According to r²SCAN+rVV10, Mo(110) on SnO2(110) (rutile structure) (remark: this method failed a lab check: a work of adhesion's change between two substrates) has a separation work of 2.64 J/m^2, an adhesion work (no more than twice the surface energy of the metal) of 2.64 J/m^2 and a wetting angle of 102 deg.